Compound	Symmetry	System	Functional	Remark	Result
orthorhombic Ge3SeTe2	Immm	-	PET-OMat-S (machine-learned potential)	without LO-TO splitting	maximum zone-center phonon frequency (no LO-TO splitting) 131 cm^-1
orthorhombic MgAgZn	Imma	-	DFT (PBEsol)	-	volume 17.1 Å3/atom
cubic ScRhCu4	F-43m	-	PET-OMAD-S (machine-learned potential)	-	formation energy per atom -0.29 eV atom⁻¹
CuInBi	P63mc	-	DFT (PBEsol)	-	formation energy per atom 0.11 eV atom⁻¹
wurtzite magnesium selenide	P63mc	biaxially strained by +1% in the (0001) plane	PBEsol+D3(BJ)	-	elastic strain energy 1.061 meV atom⁻¹; direction-averaged in-plane stress σ_ip (positive for tension) 0.687 GPa
RbCuSe	I4/mmm	-	hybrid DFT (HSE06)	-	electron effective mass 0.46 m_0
trigonal HgCdSe2	P3m1	-	hybrid DFT (HSE06)	-	calculated bandgap 0.50 eV
alpha-CdSO4	Pmn21	at 2 GPa	DFT (PBEsol)	-	B_0 79 GPa